1. KSrFeCmO6 (space group F-43m): r²SCAN+U average Bader charge of K 0.83 e, average Bader charge of Sr 1.66 e, average Bader charge of Fe 1.98 e, average Bader charge of Cm 2.35 e, average Bader charge of O -1.14 e
2. Pr3Os (space group Pnma): r²SCAN average Bader charge of Pr 0.80 e, average Bader charge of Os -2.41 e
3. CuZn(SO4)2 (space group P21/c): r²SCAN+U average Bader charge of Cu 1.37 e, average Bader charge of Zn 1.50 e, average Bader charge of S 4.10 e, average Bader charge of O -1.38 e
4. Sr2Ag9Zn6 (space group P6/mmm): r²SCAN average Bader charge of Sr 1.40 e, average Bader charge of Ag -0.36 e, average Bader charge of Zn 0.08 e